We ran GFN1-xTB (tight binding) on Ag4NaBr5 (space group C2/m, No. 12) (remark: doubtful) and found that its directional harmonic mean hole mass ⟨1/mh*⟩⁻¹ is 1.065 m_e. We ran GGA-PBE on perovskite TiHgO3 (space group R-3c, No. 167) (uniaxial strain ε = -2% along [1-100]) and found that its electron band mass is 0.43 m_e. When Pt3Co3FeMn (space group P4mm, No. 99) is calculated with GGA-PBEsol, the magnetic moment is 1.40 Bohr magnetons per atom. We ran PET-OMAD-S+D3(BJ) (machine-learned potential) on TlGaSSe (space group P3m1) and found that its V/N is 24.3 Å3/atom. When Cs2AgGaCl6 (space group P-3m1) (+2.4% uniaxial strain along [0001], other dimensions held) is calculated with GGA-PBE, the elastic strain energy is 1.307 meV/atom and the uniaxial stress σ (positive in tension) is 0.691 GPa. We ran LDA on BiPb2ScO6 (space group Fm-3m, No. 225) (remark: doubtful: it includes the strain energy of another functional's geometry) and found that its formation energy per atom is -1.68 eV atom⁻¹. When Zr2V2GeSi (space group P4mm) is calculated with GGA-PBEsol, the V/N is 16.2 Å3/atom. When CoBaKO3 (space group Cmce, No. 64) is calculated with PBE+U, the magnetic moment is 0.00 Bohr magnetons per atom.